When AlSI in P21/m is calculated with r2SCAN+D3(BJ), the density is 3.398 g/cm³, the mean distance to the nearest neighbour is 2.359 Å, the lattice constant a is 4.988 Å, the lattice constant b is 3.831 Å, the lattice constant c is 9.514 Å and the β of the conventional cell is 91.05 °.

We ran PBEsol on AlBN2 in R3m and found that its density is 3.333 g/cm³, its mean distance to the nearest neighbour is 1.642 Å, its lattice constant a is 2.847 Å, its lattice constant c is 14.01 Å and its mean distance from the Al site to its 4 nearest neighbours is 1.824 Å.

When Ti2Fe2Ir4CoNi3Ga4 in Fmm2 is calculated with PBEsol, the density is 12.10 g/cm³, the mean distance to the nearest neighbour is 2.544 Å, the lattice constant a is 7.714 Å, the lattice constant b is 7.719 Å, the lattice constant c is 13.74 Å and the mean distance from the Ti site to its 12 nearest neighbours is 2.652 Å.

We ran HSE06 on RbCaSbCl6 in P312 and found that its density is 2.445 g/cm³, its mean distance to the nearest neighbour is 2.747 Å, its lattice constant a is 7.085 Å, its lattice constant c is 7.187 Å and its mean distance from the Cl site to its 2 nearest neighbours is 2.705 Å.

We ran PBEsol on Pb2Nd2ZnW2O12 in R-3 and found that its density is 9.127 g/cm³, its mean distance to the nearest neighbour is 2.041 Å, its lattice constant a is 5.620 Å, its lattice constant c is 26.50 Å and its mean distance from the Nd site to its 9 nearest neighbours is 2.524 Å.

When Ba3SrCo2O9 in P-3m1 is calculated with r2SCAN, the density is 5.843 g/cm³, the mean distance to the nearest neighbour is 2.053 Å, the lattice constant a is 5.593 Å, the lattice constant c is 7.987 Å and the mean distance from the Co site to its 6 nearest neighbours is 1.888 Å.

When GeC2P4 in Pn-3m is calculated with r2SCAN, the density is 0.807 g/cm³, the mean distance to the nearest neighbour is 1.754 Å, the lattice constant a is 9.681 Å and the mean distance from the P site to its first shell of neighbours is 1.618 Å.

We ran HSE06 on ordered Mg0.5Cd0.25Zn0.25S in P3m1 (P3m1 order with 10% unlike pairs) and found that its density is 3.250 g/cm³, its mean distance to the nearest neighbour is 2.427 Å, its lattice constant a is 4.001 Å and its lattice constant c is 26.14 Å.

When LiCd2GaSe4 in I-42m is calculated with HSE06, the density is 4.880 g/cm³, the mean distance to the nearest neighbour is 2.500 Å, the lattice constant a is 6.027 Å, the lattice constant c is 11.57 Å and the mean distance from the Se site to its 4 nearest neighbours is 2.579 Å.

When In2AlSb3 in Cmcm is calculated with PBEsol, the density is 6.759 g/cm³, the mean distance to the nearest neighbour is 2.909 Å, the lattice constant a is 5.868 Å, the lattice constant b is 18.94 Å and the lattice constant c is 5.498 Å.

We ran PBEsol on Mn3FePd2 in P4/mmm and found that its density is 9.226 g/cm³, its mean distance to the nearest neighbour is 2.540 Å, its lattice constant a is 2.816 Å, its lattice constant c is 9.836 Å and its mean distance from the Pd site to its 14 nearest neighbours is 2.805 Å.

We ran r2SCAN on SrIrRhO6 in P-31m and found that its density is 6.373 g/cm³, its mean distance to the nearest neighbour is 2.014 Å, its lattice constant a is 5.260 Å and its lattice constant c is 10.41 Å.